non-crystalline Si3N4 functionalized with NH2 at 4.3 groups/nm² and NH at 4.3 groups/nm², N atom (bonded to 3 H, and to Si of the surface; donating an H bond to N) of intact adsorbed NH3, adsorbed at a surface density of 0.86 × 10¹⁴ per cm² / r2SCAN+rVV10 (remark: one small patch, and a learned potential made the glass; the surface is metastable, as it has a lower form) / length of the shortest nitrogen–hydrogen bond: 1.01 angstrom / d_max(N–H): 1.02 angstrom / d(N–Si_surf): 2.05 angstrom / d(H···N) of the donated H-bond: 2.02 angstrom / height above the topmost non-hydrogen atom of the adsorbate-free surface: -0.1 angstrom